{"formula": "tetragonal EuIn2SiGe", "sg": "#99", "case": "1 + 1 superlattice", "xc": "DFT (PBEsol)", "atomic volume [Å³ per atom]": 27.7}
{"formula": "CrPCl", "case": "atomically thin sheet, two layers, turned 180°, P over Cr", "xc": "vdW-DF-C09", "largest local magnetic moment (spin contribution) [Bohr magnetons]": 2.448}
{"formula": "hexagonal In2AlGaO6", "sg": "#187", "case": "1 + 1 superlattice", "xc": "AM05", "remark": "doubtful: it includes the strain energy of another functional's geometry", "formation energy [eV atom⁻¹]": -1.98}
{"formula": "hexagonal TaInSe2", "sg": "#187", "xc": "AM05", "formation energy [eV atom⁻¹]": -0.66}